Calculated properties

- SrCu3O4 (space group Pm-3n), on the lattice of CaCu3O4: BEEF-vdW reflectivity R(λ = 589 nm) 20.54 %, RI at 589 nm 1.662, k at 589 nm 1.131, RI at 193 nm 1.347, k at 193 nm 0.896
- tetragonal Cs3H2F (space group I4/mmm): GW (G0W0@PBEsol) reflectivity R(λ = 589 nm) 5.412 %, RI at 589 nm 1.606, k at 589 nm 0.000, RI at 193 nm 1.702, k at 193 nm 0.389
- IrRh2Pt12 (space group I4/m): DFT (r2SCAN) reflectivity R(λ = 589 nm) 78.20 %, RI at 589 nm 2.109, k at 589 nm 5.389, RI at 193 nm 1.108, k at 193 nm 1.350
- orthorhombic V3WCN2 (space group Imm2): DFT (r2SCAN) reflectivity R(λ = 589 nm) 62.02 %, RI at 589 nm 3.616, k at 589 nm 4.096, RI at 193 nm 1.700, k at 193 nm 2.107
- Y3GaO6 (space group Cmc21), at 10 GPa: HSE06+BSE reflectivity R(λ = 589 nm) 11.93 %, RI at 589 nm 2.055
- tetragonal In2GaTe2S (space group P4mm), at p = 4 GPa: r²SCAN+D3(BJ) reflectivity R(λ = 589 nm) 36.86 %, RI at 589 nm 2.899, k at 589 nm 1.779, RI at 193 nm 1.324, k at 193 nm 2.311
- TaTi3C2Ge2 (space group Pmm2), +1.6% uniaxial strain along [001]: DFT (r2SCAN) reflectivity R(λ = 589 nm) 46.55 %, RI at 589 nm 3.608, k at 589 nm 2.401, RI at 193 nm 1.587, k at 193 nm 2.404
- Ca2Au10AlGa (space group P-4m2): DFT (r2SCAN) reflectivity R(λ = 589 nm) 63.09 %, RI at 589 nm 2.035, k at 589 nm 3.584, RI at 193 nm 1.313, k at 193 nm 1.496
- trigonal SnMo3S2Se6 (space group P3m1): r²SCAN+D3(BJ) reflectivity R(λ = 589 nm) 40.31 %, RI at 589 nm 4.262, k at 589 nm 0.934, RI at 193 nm 1.602, k at 193 nm 2.228
- MgSiO3 post-perovskite (space group Cmcm), -3% biaxial strain in the (001) plane, other dimensions held: HSE06+BSE reflectivity R(λ = 589 nm) 8.422 %, RI at 589 nm 1.818, RI at 193 nm 2.035, k at 193 nm 0.000; vs expt.: unstrained MgSiO3 (enstatite): refractive index = 1.66 (at 589 nm, single listed value)
- orthorhombic ordered Mg0.25Zn0.75Se0.5Te0.5 (space group Cmmm): BEEF-vdW reflectivity R(λ = 589 nm) 40.78 %, RI at 589 nm 4.239, k at 589 nm 1.091, RI at 193 nm 1.411, k at 193 nm 1.744
- Zr2Ag5 (space group I4/mmm): DFT (PBEsol) reflectivity R(λ = 589 nm) 64.44 %, RI at 589 nm 2.390, k at 589 nm 3.923, RI at 193 nm 1.048, k at 193 nm 1.615
- cubic Pb2YSbO6 (space group Fm-3m): G0W0+BSE reflectivity R(λ = 589 nm) 22.34 %, RI at 589 nm 2.793
- cubic AuSbAs (space group P2_13), at p = 4 GPa: DFT (r2SCAN) reflectivity R(λ = 589 nm) 58.78 %, RI at 193 nm 1.262, k at 193 nm 2.061
- tetragonal La2Pt4InSi3 (space group P-4m2): DFT (PBEsol) reflectivity R(λ = 589 nm) 44.83 %, RI at 589 nm 2.642, k at 589 nm 2.427, RI at 193 nm 1.809, k at 193 nm 2.147
- orthorhombic Ca2SrCuO4 (space group Cmmm): TM reflectivity R(λ = 589 nm) 9.883 %, RI at 589 nm 1.912, k at 589 nm 0.084, RI at 193 nm 2.051, k at 193 nm 1.048
- Hf4SiC3 (space group P63/mmc): DFT (PBEsol) reflectivity R(λ = 589 nm) 49.41 %, RI at 589 nm 3.158, k at 589 nm 2.772, RI at 193 nm 1.972, k at 193 nm 1.696
- tetragonal Mn2RuGaN (space group P4/mmm): TPSS reflectivity R(λ = 589 nm) 53.71 %, RI at 589 nm 3.219, k at 589 nm 3.165, RI at 193 nm 1.137, k at 193 nm 2.212
- cubic NiPt3Si8 (space group Pm-3m), biaxial ε∥ = +1.2%, (110) plane: DFT (r2SCAN) reflectivity R(λ = 589 nm) 39.50 %, k at 193 nm 2.103
- Mg3Lu4Ga (space group P4/mmm): DFT (r2SCAN) reflectivity R(λ = 589 nm) 58.09 %, RI at 589 nm 2.282, k at 589 nm 3.318, RI at 193 nm 1.371, k at 193 nm 1.896
- Hf3GeO (space group Cmcm), +1.2% uniaxial strain along [100]: DFT (PBEsol) reflectivity R(λ = 589 nm) 49.08 %, RI at 589 nm 3.115, k at 589 nm 2.746, RI at 193 nm 1.812, k at 193 nm 1.910
- tetragonal MoCuAl2 (space group P4/mmm), biaxial ε∥ = -1.2%, (100) plane: DFT (r2SCAN) reflectivity R(λ = 589 nm) 44.92 %, RI at 589 nm 3.161, k at 589 nm 2.375, RI at 193 nm 2.358, k at 193 nm 2.560
- YPd5S (space group P4/mmm): BEEF-vdW reflectivity R(λ = 589 nm) 47.33 %, RI at 589 nm 2.955, k at 589 nm 2.608, RI at 193 nm 1.318, k at 193 nm 1.909
- monoclinic ZnBi2O6 (space group C2): DFT (PBEsol) reflectivity R(λ = 589 nm) 28.97 %, RI at 589 nm 2.797, k at 589 nm 1.155, RI at 193 nm 2.313, k at 193 nm 0.917
- Sr2Mo3O8 (space group C2/m): rMS-RPBEl reflectivity R(λ = 589 nm) 22.80 %, RI at 589 nm 2.038, k at 589 nm 1.153, RI at 193 nm 2.424, k at 193 nm 0.723
- monoclinic ordered Ga2S2Se0.5Te0.5 (space group C2/m): DFT (PBEsol) reflectivity R(λ = 589 nm) 55.85 %, RI at 589 nm 3.214, k at 589 nm 3.371, RI at 193 nm 1.253, k at 193 nm 2.266
- tetragonal Al2GaP2As (space group I4mm): DFT (r2SCAN) reflectivity R(λ = 589 nm) 38.91 %, RI at 589 nm 4.054, k at 589 nm 1.002, RI at 193 nm 1.299, k at 193 nm 2.784
- monoclinic WAs2 (space group C2/m), biaxial ε∥ = +1.2%, (100) plane: DFT (r2SCAN) reflectivity R(λ = 589 nm) 46.06 %, RI at 589 nm 4.328, k at 589 nm 1.926, RI at 193 nm 1.889, k at 193 nm 3.061
- hexagonal Cd2WNbN4 (space group P-6m2): DFT (PBEsol) reflectivity R(λ = 589 nm) 34.01 %, RI at 589 nm 3.327, k at 589 nm 1.202, RI at 193 nm 2.395, k at 193 nm 2.422
- Hf4NbGa3 (space group I4/mmm): SG4 reflectivity R(λ = 589 nm) 60.70 %, RI at 589 nm 4.343, k at 589 nm 3.957, RI at 193 nm 1.373, k at 193 nm 2.214
- tetragonal Ti2TaVN2 (space group P4mm): DFT (PBEsol) reflectivity R(λ = 589 nm) 53.74 %, RI at 589 nm 2.874, RI at 193 nm 1.569
- MgVO3 (space group Cmcm), -2% biaxial strain in the (010) plane: rSCAN reflectivity R(λ = 589 nm) 15.73 %, RI at 589 nm 2.279, k at 589 nm 0.256, RI at 193 nm 1.932, k at 193 nm 0.932